Calculated properties

We ran DFT (PBEsol) on the band of the Si-O stretch of OH bonded to Si (mixed with the motion of the slab's own bonds; one mode per cell) at the reacting site after the step O-H* + Ru(EtCp)(dmpd) → O-Ru(EtCp)* + Hdmpd (dmpd = 2,4-dimethylpentadienyl) on alpha-cristobalite SiO$_{2}$ (101) surface carrying 4.9 × 10¹⁴ single silanols/cm² (computational cell 1.6 nm² in area) (remark: not checked against measurements; the product may have lower forms; rough, from few k-points) and found that its I$_{IR}$ per cell (in-plane, x + y) is 240 km/mol.
When the band of the Si-H stretch of SiH bonded to Ge and two Si (one mode per cell) at the reacting site before the step SiH2Cl2(g) → SiHCl2* + H* (at two bonded surface atoms (bare Ge and bare Ge)) on otherwise H-covered Si(110) (1.3 nm² cell) is calculated with rev-vdW-DF2 (remark: not checked against measurements), the integrated IR absorption intensity per cell, polarised along the surface normal is 7.9 km/mol.